Crystal  Space group  Theory  Result
monoclinic BiPbAlGaMgLi  P21/m, no. 11  r2SCAN  mass per unit volume 6.20 g/cm^3; formation energy with respect to competing phases 56 meV per atom; cohesive energy E_c 2.68 eV atom⁻¹; N(E_F) 0.23 per eV per atom
monoclinic ordered MgSe0.6S0.4  C2, no. 5  r2SCAN+rVV10  mass per unit volume 2.86 g/cm^3; formation energy with respect to competing phases 41 meV per atom; cohesive energy E_c 3.86 eV atom⁻¹
tetragonal NbO2  I4/mmm, no. 139  r2SCANh  magnetic moment 0.00 μ_B/atom
monoclinic TiGa2O2  P21, no. 4  r2SCAN  formation enthalpy -1.79 eV atom⁻¹